We ran r²SCAN on HSE06 geometries on the (La_Hf–Sc_Hf) defect complex in monoclinic hafnium oxide in P21/c, no. 14 (charge -1, spin 1/2, about C1 symmetry, nucleus: Sc with 7 O at 2.03 to 2.63 Å, part of the defect, 2.04 Å from the atom with the most spin) (remark: transition-metal guests' couplings missed their lab check; this charge is never the stable one) and found that its scandium-45 isotropic hyperfine constant is -12.2 MHz and its b(⁴⁵Sc) (where A∥ = a + 2b) is 0.85 MHz.
When C on O's site next to Sc on Zr's site in monoclinic ZrO2 in P21/c (charge 0, spin 1/2, on the O site with 3 Zr at a mean 2.09 Å, about C1 symmetry, nucleus: Sc with 6 O at 2.07 to 2.26 Å and 1 C at 2.30 Å, part of the defect, 2.3 Å from the atom with the most spin) is calculated with PBEsol on HSE06 geometries (remark: transition-metal guests' couplings missed their lab check; this charge is never the stable one), the scandium-45 isotropic hyperfine constant is -0.61 MHz and the b(⁴⁵Sc) (where A∥ = a + 2b) is 6.24 MHz.
We ran r²SCAN on HSE06 geometries on the (Sc_Mg–V_O) defect complex in periclase (magnesium oxide) (charge 0, spin 1/2, about C2v symmetry, nucleus: Sc with 5 O at 2.13 to 2.25 Å, part of the defect and with the most spin) (remark: transition-metal guests' couplings missed their lab check; the orbital term is left out, and may be large) and found that its scandium-45 isotropic hyperfine constant is 11.3 MHz and its b(⁴⁵Sc) (where A∥ = a + 2b) is -32.0 MHz.
When the (Sc_Ga–Zn_Ga) defect complex in alpha-gallium nitride (charge 0, spin 1/2, about Cs symmetry, nucleus: Sc with 4 N at 2.06 Å, part of the defect, 5.05 Å from the atom with the most spin) is calculated with r²SCAN on HSE06 geometries (remark: transition-metal guests' couplings missed their lab check), the scandium-45 isotropic hyperfine constant is 10.3 MHz and the b(⁴⁵Sc) (where A∥ = a + 2b) is 2.52 MHz.
We ran DFT-HSE06 on the (P_Si–Sc_Si) defect complex in 4H-silicon carbide (4H polytype, charge +1, spin 1/2, on the quasi-cubic site of Si and the quasi-cubic site of Si, about C1 symmetry, nucleus: Sc with 5 C at 2.09 to 2.93 Å, part of the defect, 2.15 Å from the atom with the most spin) (remark: transition-metal guests' couplings missed their lab check; rough, as it's sensitive to the k-mesh) and found that its scandium-45 isotropic hyperfine constant is 28.5 MHz and its b(⁴⁵Sc) (where A∥ = a + 2b) is 32.0 MHz.
When the (Sc_Al–H_i) defect complex in w-aluminum nitride (charge 0, spin 1/2, about Cs symmetry, nucleus: Sc with 1 H at 2.03 Å and 4 N at 2.05 to 2.11 Å, part of the defect, 2.03 Å from the atom with the most spin) is calculated with DFT-HSE06 (remark: transition-metal guests' couplings missed their lab check; this charge is never the stable one), the scandium-45 isotropic hyperfine constant is -17.0 MHz and the b(⁴⁵Sc) (where A∥ = a + 2b) is 12.2 MHz.
We ran PBEsol on HSE06 geometries on the (Sc_Hf–Ta_Hf) defect complex in ordered Hf0.5Zr0.5O2 in Pc, no. 7 (polar orthorhombic phase, Hf and Zr in alternate (001) planes, charge -1, spin 1/2, about C1 symmetry, nucleus: Sc with 7 O at 2.07 to 2.39 Å, part of the defect, 3.52 Å from the atom with the most spin) (remark: transition-metal guests' couplings missed their lab check) and found that its scandium-45 isotropic hyperfine constant is -0.89 MHz and its b(⁴⁵Sc) (where A∥ = a + 2b) is 0.17 MHz.
When the point defect Sc_Ge in tetragonal germanium dioxide (charge 0, spin 1/2, about Cs symmetry, nucleus: Sc with 6 O at 1.96 to 2.16 Å, part of the defect, 2.16 Å from the atom with the most spin) is calculated with r²SCAN on HSE06 geometries (remark: transition-metal guests' couplings missed their lab check), the scandium-45 isotropic hyperfine constant is -10.1 MHz and the b(⁴⁵Sc) (where A∥ = a + 2b) is 0.25 MHz.